DFT results

SiSeS in C2/m, p-type conduction | HSE06 with spin–orbit coupling | Seebeck coefficient S at T = 300 K and doping concentration 1e+18 cm⁻³: 613 uV/K | Seebeck coefficient S at T = 300 K and doping concentration 1e+19 cm⁻³: 416 uV/K | Seebeck coefficient S at T = 300 K and doping concentration 1e+20 cm⁻³: 224 uV/K | Seebeck coefficient S at T = 300 K and doping concentration 1e+21 cm⁻³: 69 uV/K
Li<sub>4</sub>SrP<sub>2</sub> in R-3m, p-type conduction | r2SCAN with spin–orbit coupling | Seebeck coefficient S at T = 300 K and doping concentration 1e+18 cm⁻³: 520 uV/K | Seebeck coefficient S at T = 300 K and doping concentration 1e+19 cm⁻³: 325 uV/K | Seebeck coefficient S at T = 300 K and doping concentration 1e+20 cm⁻³: 150 uV/K | Seebeck coefficient S at T = 300 K and doping concentration 1e+21 cm⁻³: 36 uV/K
defect chalcopyrite mercury thiogallate, p-type conduction | r2SCAN with spin–orbit coupling | Seebeck coefficient S at T = 300 K and doping concentration 1e+18 cm⁻³: 680 uV/K | Seebeck coefficient S at T = 300 K and doping concentration 1e+19 cm⁻³: 482 uV/K | Seebeck coefficient S at T = 300 K and doping concentration 1e+20 cm⁻³: 292 uV/K | Seebeck coefficient S at T = 300 K and doping concentration 1e+21 cm⁻³: 125 uV/K
InBi (indium bismuthide) in P4/nmm, p-type conduction | r2SCAN with spin–orbit coupling (remark: The undoped crystal's own electrons and holes change the coefficient by 10 μV/K or more up to 10²⁰ per cm³ at 300 K, up to 10²¹ at 600 K and up to 10²¹ at 900 K, and the second set's often at heavier doping and lower temperature too. Those values hang on the overlap, and on giving electrons and holes the same relaxation time. r2SCAN can close a real gap. HSE06 gives these bands no gap) | Seebeck coefficient S at T = 300 K and doping concentration 1e+18 cm⁻³: 34 uV/K | Seebeck coefficient S at T = 300 K and doping concentration 1e+19 cm⁻³: 34 uV/K | Seebeck coefficient S at T = 300 K and doping concentration 1e+20 cm⁻³: 34 uV/K | Seebeck coefficient S at T = 300 K and doping concentration 1e+21 cm⁻³: 23 uV/K
SrTiO<sub>3</sub> (strontium titanium oxide) in R-3c, CB electrons | r2SCAN with spin–orbit coupling | Seebeck coefficient S at T = 300 K and doping concentration 1e+18 cm⁻³: -610 uV/K | Seebeck coefficient S at T = 300 K and doping concentration 1e+19 cm⁻³: -413 uV/K | Seebeck coefficient S at T = 300 K and doping concentration 1e+20 cm⁻³: -226 uV/K | Seebeck coefficient S at T = 300 K and doping concentration 1e+21 cm⁻³: -83 uV/K
CaAl2Si2 in P-3m1, holes | r2SCAN with spin–orbit coupling (remark: The undoped crystal's own electrons and holes change the coefficient by 10 μV/K or more up to 10²⁰ per cm³ at 300 K, up to 10²⁰ at 600 K and up to 10²¹ at 900 K, and the second set's often at heavier doping and lower temperature too. Those values, of which some even have their sign reversed, hang on the overlap, and on giving electrons and holes the same relaxation time. r2SCAN can close a real gap. HSE06 gives these bands no gap) | Seebeck coefficient S at T = 300 K and doping concentration 1e+18 cm⁻³: -25 uV/K | Seebeck coefficient S at T = 300 K and doping concentration 1e+19 cm⁻³: -25 uV/K | Seebeck coefficient S at T = 300 K and doping concentration 1e+20 cm⁻³: -17 uV/K | Seebeck coefficient S at T = 300 K and doping concentration 1e+21 cm⁻³: 28 uV/K
tetragonal yttrium niobate in I4<sub>1</sub>/a, CB electrons | r2SCAN with spin–orbit coupling | Seebeck coefficient S at T = 300 K and doping concentration 1e+18 cm⁻³: -735 uV/K | Seebeck coefficient S at T = 300 K and doping concentration 1e+19 cm⁻³: -536 uV/K | Seebeck coefficient S at T = 300 K and doping concentration 1e+20 cm⁻³: -338 uV/K | Seebeck coefficient S at T = 300 K and doping concentration 1e+21 cm⁻³: -144 uV/K
SrSi2-type barium disilicide, p-type conduction | r2SCAN with spin–orbit coupling (remark: The undoped crystal's own electrons and holes change the coefficient by 10 μV/K or more up to 10¹⁸ per cm³ at 300 K, up to 10²⁰ at 600 K and up to 10²⁰ at 900 K, and the second set's often at heavier doping and lower temperature too. Those values hang on the gap, and on giving electrons and holes the same relaxation time. r2SCAN usually makes a gap too narrow. HSE06 gives these bands a gap of 0.36 eV) | Seebeck coefficient S at T = 300 K and doping concentration 1e+18 cm⁻³: 263 uV/K | Seebeck coefficient S at T = 300 K and doping concentration 1e+19 cm⁻³: 254 uV/K | Seebeck coefficient S at T = 300 K and doping concentration 1e+20 cm⁻³: 108 uV/K | Seebeck coefficient S at T = 300 K and doping concentration 1e+21 cm⁻³: 18 uV/K